First-principles data

| Crystal | Symmetry | System | Method | Remark | V/N [A^3/atom] |
|---|---|---|---|---|---|
| Ag2InSb | #47 | - | GGA-PBEsol | - | 22.2 |
| Ga4InBP6 | #156 | - | GFN1-xTB (tight binding) | - | 21.2 |
| Ga2Pd2SrBa | #164 | - | r2SCAN+SOC | - | 25.9 |
| Zn5CaTe6 | #162 | - | r2SCAN+SOC | - | 25.3 |
| Ba4Ge3O10 | #139 | +0.75% strain applied along the [110] axis | rigid-ion Morse (force field) | - | 13.1 |
| BaPO3 | #225 | - | SevenNet-l3i5 (machine-learned potential) | - | 12.3 |
| Sc2TiN3 | Immm | - | r2SCAN+rVV10 | - | 10.6 |
| Cr3V | #71 | - | GGA-PBEsol | - | 11.5 |
| Al4ZrSc | #216 | - | r²SCAN | - | 17.7 |
| Ti4C | #221 | - | mBEEF | - | 14.9 |
| Mo2CrK3O6 | #12 | - | r²SCAN | not the ground state; doubtful: the cell isn't fully relaxed | 12.6 |
| Al3ScN4 | #38 | -0.8% strain applied along the [010] axis | GGA-PBEsol | - | 11.4 |